At the DFT (PBEsol) level, GaInSeTe (Fmmm) (remark: without LO-TO splitting) shows a top optical phonon of 248 cm-1.
At the PET-MAD-S 1.6 (machine-learned potential) level, Al₇Tl (R-3m) (remark: without LO-TO splitting) shows a top optical phonon of 352 cm-1.
According to DFT (PBE), thallium bismuth sulfide (R-3m) (-0.75% biaxial strain in the (0001) plane) (remark: without LO-TO splitting) has a top optical phonon of 235 cm-1.
At the DFT (PBE) level, Hg₂SSe (P-4m2) (+0.5% biaxial strain in the (001) plane) (remark: without LO-TO splitting) shows a top optical phonon of 207 cm-1.
According to SevenNet-0 (machine-learned potential), TaHf₅N₆ (Amm2) (remark: without LO-TO splitting) has a top optical phonon of 638 cm-1.
According to PET-MAD-S 1.6 (machine-learned potential), WZrTe₈ (P422) (remark: without LO-TO splitting) has a top optical phonon of 192 cm-1.
At the DFT (PBEsol) level, ScGaAl2N4 (P-42m) (-1.6% biaxial strain in the (001) plane) (remark: without LO-TO splitting) shows a top optical phonon of 710 cm-1.
According to Tersoff (force field), Ge3Si (R3m) (+3.6% shear strain between [0001] and [11-20]) (remark: without LO-TO splitting) has a top optical phonon of 434 cm-1.
At the DFT (PBEsol) level, a two-dimensional structure of GeSSe (remark: without LO-TO splitting) shows a top optical phonon of 371 cm-1.
According to PET-OMAD-S (machine-learned potential), In2PAs (P-4m2) (remark: without LO-TO splitting) has a top optical phonon of 297 cm-1.
At the MACE-MPA-0 (machine-learned potential) level, Co₄NbW (F-43m) (remark: without LO-TO splitting) shows a top optical phonon of 325 cm-1.
At the DFT (PBE) level, In4AsN3 (P-43m) (+2.25% uniaxial strain along [111], other dimensions held) (remark: without LO-TO splitting) shows a top optical phonon of 438 cm-1.